Computed values

Task: estimate the HISS result for Sn₃SiO₈ in Immm.
Answer: theoretical smallest valence-to-conduction band gap at the same k-point 4.588 eV

Q: What does HSE06 give for AsNO in I212121 (on the lattice of PNO)?
A: The theoretical smallest valence-to-conduction band gap at the same k-point is 5.012 eV.

Task: estimate the HSE06 result for CdGa2Te4 in P-42m.
Answer: theoretical smallest valence-to-conduction band gap at the same k-point 1.378 eV

Task: estimate the mTASK result for Sc₂YAlO₆ in R3̄.
Answer: theoretical smallest valence-to-conduction band gap at the same k-point 6.274 eV